Calculated properties

| Formula | Symmetry | System | Theory | Remark | Change in the rigid work of separation per Ga atom (from the pure crystal's) [eV] | Peak traction (in rigid separation, estimated at r2SCAN's peak opening) [GPa] | Relative change in the peak traction (from the pure crystal's, estimated at r2SCAN's peak opening) [%] |
|---|---|---|---|---|---|---|---|
| molybdenum (Mo) | Im-3m, No. 229 | cleavage along a (100) plane doped with Ga at Mo sites, 2.52 Ga per nm² or 1 per 4 primitive cells of the plane, neutral cell, cut between atomic planes 1.58 Å apart | PBEsol on rescaled r²SCAN geometries | not checked against measurements; may be of another magnetic state | -1.97 | 39.4 | -6.6 |
| iridium (Ir) | Fm-3m, No. 225 | cleavage along a (111) plane doped with Ga at Ir sites, 3.91 Ga per nm² or 1 per 4 primitive cells of the plane, neutral cell, cut between atomic planes 2.22 Å apart | RPBE on rescaled r²SCAN geometries | not checked against measurements | -0.44 | 34.0 | -8.9 |